compound; space group; case; theory; remark; result
Hf4Mn; I4/m; (110) surface, 10.9 Å film; PBEsol+DMFT; -; "largest long-lived d-shell local moment in the paramagnetic state 0.231 μ_B; maximum short-time (τ = 0) d-shell moment 1.849 μ_B; quasiparticle mass enhancement factor m*/m_b 1.080"
Fe₂Co₃Pt₅; P4/mmm; -; PBEsol+DMFT; -; "largest long-lived d-shell local moment in the paramagnetic state 2.570 μ_B; maximum short-time (τ = 0) d-shell moment 2.816 μ_B"
Hf₂Nb₂CN₃(1 1 0) surface; P2/m; film thickness 5.3 Å; PBEsol+DMFT; -; "largest long-lived d-shell local moment in the paramagnetic state 0.053 μ_B; maximum short-time (τ = 0) d-shell moment 1.594 μ_B; quasiparticle mass enhancement factor m*/m_b 1.052"
Mn₃Ge; I4/mmm; neutral Ge monovacancy, 32-site supercell; PBEsol+DMFT; -; "largest long-lived d-shell local moment in the paramagnetic state 2.156 μ_B; maximum short-time (τ = 0) d-shell moment 2.741 μ_B"
MnCr₂TeO₈; Cmmm; neutral O monovacancy (next to 2 Cr and 1 Mn), 24-site supercell; PBEsol+DMFT; not the ground state; "largest long-lived d-shell local moment in the paramagnetic state 3.622 μ_B; maximum short-time (τ = 0) d-shell moment 3.745 μ_B"
HCrO₂; Cc; neutral O monovacancy (site 1 of 2), 32-site supercell; PBEsol+DMFT; -; "largest long-lived d-shell local moment in the paramagnetic state 2.973 μ_B; maximum short-time (τ = 0) d-shell moment 3.122 μ_B"
Ru₂PtCoAl₄; P4/mmm; -; PBEsol+DMFT; -; "largest long-lived d-shell local moment in the paramagnetic state 0.303 μ_B; maximum short-time (τ = 0) d-shell moment 1.393 μ_B"
Fe₄Co₃Pd; I4₁/amd; -; PBEsol+DMFT; -; "largest long-lived d-shell local moment in the paramagnetic state 2.448 μ_B; maximum short-time (τ = 0) d-shell moment 2.700 μ_B"
La₃NiInS₇; P6₃; S-site Sb (site 1 of 3), 1-in-14 replacement; PBEsol+DMFT; not the ground state; "largest long-lived d-shell local moment in the paramagnetic state 0.739 μ_B; maximum short-time (τ = 0) d-shell moment 1.000 μ_B"
Zr2Ag3; I4/mmm; V substituting for Zr, 1 in 10; PBEsol+DMFT; -; "largest long-lived d-shell local moment in the paramagnetic state 1.502 μ_B; maximum short-time (τ = 0) d-shell moment 2.455 μ_B"
BaCrS3; P63/mmc; (10-10) surface, 11.4 Å film; PBEsol+DMFT; -; "largest long-lived d-shell local moment in the paramagnetic state 2.098 μ_B; maximum short-time (τ = 0) d-shell moment 2.610 μ_B"
CoPt₃Ni₄; P4/mmm; Pt-site Mn (site 2 of 2), 16.7% Mn-doped; PBEsol+DMFT; -; "largest long-lived d-shell local moment in the paramagnetic state 3.834 μ_B; maximum short-time (τ = 0) d-shell moment 3.953 μ_B"
BaRu2O8; P-1; N substituting for O (site 3 of 3), 1 in 24; PBEsol+DMFT; -; "largest long-lived d-shell local moment in the paramagnetic state 0.593 μ_B; maximum short-time (τ = 0) d-shell moment 1.732 μ_B"
Co₄InO₈(0 0 1) surface; F4̄3m; film thickness 8.1 Å; PBEsol+DMFT; -; "largest long-lived d-shell local moment in the paramagnetic state 0.923 μ_B; maximum short-time (τ = 0) d-shell moment 1.576 μ_B; quasiparticle mass enhancement factor m*/m_b 2.538"
TaMnGe; P6̄2m; -; PBEsol+DMFT; -; "largest long-lived d-shell local moment in the paramagnetic state 1.058 μ_B; maximum short-time (τ = 0) d-shell moment 2.214 μ_B; quasiparticle mass enhancement factor m*/m_b 2.356"
Ti₂PdZn; F4̄3m; Ti-site Sc (next to 4 Pd and 4 Ti), 1-in-16 replacement; PBEsol+DMFT; -; "largest long-lived d-shell local moment in the paramagnetic state 1.198 μ_B; maximum short-time (τ = 0) d-shell moment 1.997 μ_B"
kotulskite (palladium monotelluride); P6₃/mmc; -; PBEsol+DMFT; -; "largest long-lived d-shell local moment in the paramagnetic state 0.029 μ_B; maximum short-time (τ = 0) d-shell moment 0.746 μ_B; quasiparticle mass enhancement factor m*/m_b 1.032"
Fe₇Rh; Im3̄m; Rh-site Co, 1-in-4 replacement; PBEsol+DMFT; -; "largest long-lived d-shell local moment in the paramagnetic state 2.110 μ_B; maximum short-time (τ = 0) d-shell moment 2.505 μ_B"
Ba₃Fe₂InO₉; P3̄m1; -; PBEsol+DMFT; -; "largest long-lived d-shell local moment in the paramagnetic state 3.427 μ_B; maximum short-time (τ = 0) d-shell moment 3.632 μ_B"
Pt₄Ni₅; I4/mmm; -; PBEsol+DMFT; -; "largest long-lived d-shell local moment in the paramagnetic state 0.369 μ_B; maximum short-time (τ = 0) d-shell moment 1.065 μ_B; quasiparticle mass enhancement factor m*/m_b 1.784"
La2FeGe4; Amm2; (010) surface, 8.7 Å film; PBEsol+DMFT; -; "largest long-lived d-shell local moment in the paramagnetic state 1.194 μ_B; maximum short-time (τ = 0) d-shell moment 2.009 μ_B; quasiparticle mass enhancement factor m*/m_b 1.721"
Fe₆SiGe; P4/mmm; -; PBEsol+DMFT; -; "largest long-lived d-shell local moment in the paramagnetic state 2.362 μ_B; maximum short-time (τ = 0) d-shell moment 2.617 μ_B"
Sc₄FeCu₃; Pmmm; -; PBEsol+DMFT; -; "largest long-lived d-shell local moment in the paramagnetic state 0.338 μ_B; maximum short-time (τ = 0) d-shell moment 1.722 μ_B; quasiparticle mass enhancement factor m*/m_b 1.111"
TiCo2Si; Fm-3m; (110) surface, 4.0 Å film; PBEsol+DMFT; -; "largest long-lived d-shell local moment in the paramagnetic state 0.169 μ_B; maximum short-time (τ = 0) d-shell moment 1.595 μ_B; quasiparticle mass enhancement factor m*/m_b 1.323"
MgFeIr₂(1 1 0) surface; Fm3̄m; film thickness 4.3 Å; PBEsol+DMFT; -; "largest long-lived d-shell local moment in the paramagnetic state 2.267 μ_B; maximum short-time (τ = 0) d-shell moment 2.603 μ_B"
Ag₂MnCr₂S₆; C2/m; -; PBEsol+DMFT; -; "largest long-lived d-shell local moment in the paramagnetic state 3.264 μ_B; maximum short-time (τ = 0) d-shell moment 3.471 μ_B"
Sr₂V₂O₇ (distrontium divanadate); P1̄; neutral Sr interstitial, 44-site supercell; PBEsol+DMFT; -; "largest long-lived d-shell local moment in the paramagnetic state 0.966 μ_B; maximum short-time (τ = 0) d-shell moment 1.600 μ_B"
Rh₂CoSe₆(1 1 0) surface; C2/m; film thickness 3.6 Å; PBEsol+DMFT; -; "largest long-lived d-shell local moment in the paramagnetic state 1.124 μ_B; maximum short-time (τ = 0) d-shell moment 1.542 μ_B; quasiparticle mass enhancement factor m*/m_b 1.745"
AgPd₂Bi; P4/mmm; -; PBEsol+DMFT; -; "largest long-lived d-shell local moment in the paramagnetic state 0.016 μ_B; maximum short-time (τ = 0) d-shell moment 0.621 μ_B; quasiparticle mass enhancement factor m*/m_b 1.016"
Fe₄PtNi; Pmmm; -; PBEsol+DMFT; -; "largest long-lived d-shell local moment in the paramagnetic state 2.033 μ_B; maximum short-time (τ = 0) d-shell moment 2.504 μ_B"
FeZnSn2O6; R3; neutral Fe vacancy, 40-atom cell; PBEsol+DMFT; -; "largest long-lived d-shell local moment in the paramagnetic state 4.790 μ_B; maximum short-time (τ = 0) d-shell moment 4.811 μ_B"
Ir₃Ni(1 1 0) surface; Pmmm; film thickness 4.4 Å; PBEsol+DMFT; -; "largest long-lived d-shell local moment in the paramagnetic state 0.211 μ_B; maximum short-time (τ = 0) d-shell moment 1.065 μ_B; quasiparticle mass enhancement factor m*/m_b 1.222"